At the HSEsol level, FeSiO<sub>3</sub> in Pbca (remark: in its own antiferromagnetic order) shows a net spin moment of 0.00 Bohr magnetons per atom.
According to PBE0, α-VIr (remark: in its own antiferromagnetic order) has a net spin moment of 0.00 Bohr magnetons per atom.
At the LDA level, Magnéli phase V<sub>5</sub>O<sub>9</sub> shows a net spin moment of 0.11 Bohr magnetons per atom.
At the vdW-DF3-opt2 level, Ni<sub>2</sub>VGa in Fm-3m shows a net spin moment of 0.00 Bohr magnetons per atom.
At the r2SCAN+D3 level, Sr<sub>2</sub>Co<sub>2</sub>O<sub>5</sub> in Ima2 (remark: in its own antiferromagnetic order) shows a net spin moment of 0.00 Bohr magnetons per atom.
At the rVV10 level, LaRu4P12 in Im-3 shows a net spin moment of 0.00 Bohr magnetons per atom.
At the revPBE+D3 level, Heusler Ni<sub>2</sub>TiGa in Fm-3m shows a net spin moment of 0.00 Bohr magnetons per atom.
According to r2SCAN+D3, mullite-type BiMn<sub>2</sub>O<sub>5</sub> (remark: in its own antiferromagnetic order) has a net spin moment of 0.00 Bohr magnetons per atom.